Computed values

When the Σ9(221)[1-10] STGB in CsCl-type NiAl with Mn substituted for Ni (solute coverage 1.35 atoms/nm²) is calculated with r2SCAN + Landauer transport (remark: this method missed its lab check on pure metals' clean boundaries; a lower structure may exist; what a magnetic solute adds depends strongly on the functional; may not be converged), the specific resistance of one spin channel alone (spin up) is 2.09 fΩ m² and the specific resistance of one spin channel alone (spin down) is 2.29 fΩ m². When a CsCl-type RuAl bicrystal with Co-for-Al substitution at its Σ5 (210)[001] symmetric tilt boundary (solute coverage 2.51 atoms/nm²) is calculated with LDA + Landauer transport (remark: the same calculation in r2SCAN missed its lab check on pure metals' clean boundaries; the functionals differ widely on the added resistance; what a magnetic solute adds depends strongly on the functional; the functionals differ on the solute's moment; may not be converged), the specific resistance of one spin channel alone (spin up) is 3.55 fΩ m² and the specific resistance of one spin channel alone (spin down) is 3.35 fΩ m². We ran LDA + Landauer transport on Ni solute at the Σ9 (114)[1-10] STGB in fcc Rh (Rh-site substitution, solute areal density 3.26 nm⁻²) (remark: the same calculation in r2SCAN missed its lab check on pure metals' clean boundaries; what a magnetic solute adds depends strongly on the functional; the functionals differ on the solute's moment; may not be converged; its magnetic state is unsure) and found that its specific resistance of one spin channel alone (spin up) is 0.841 fΩ m² and its specific resistance of one spin channel alone (spin down) is 0.841 fΩ m². When Co at the Σ17 (410)[001] symmetric tilt CSL boundary in fcc Cu (Cu-site substitution, solute areal density 3.79 nm⁻²) is calculated with PBEsol + Landauer transport (remark: the same calculation in r2SCAN missed its lab check on pure metals' clean boundaries; the functionals differ widely on the added resistance; what a magnetic solute adds depends strongly on the functional; may not be converged), the specific resistance of one spin channel alone (spin up) is 0.301 fΩ m² and the specific resistance of one spin channel alone (spin down) is 1.57 fΩ m².